Calculated properties

[HSE06] Be15CdGe16P32 in P-4: cell volume per atom = 17.7 Å3/atom
[RPA, on RPBE's structures] YZrSb in I4/mmm, (001) surface: RPA adsorption energy of CO = -0.71 eV
[r2SCAN] Ba2Sc2O5 (310) surface in Ima2, #46: surface energy = 1.11 J/m^2
[r2SCAN] Ti2AlSb3 in P-4m2, #115: cell volume per atom = 20.4 Å3/atom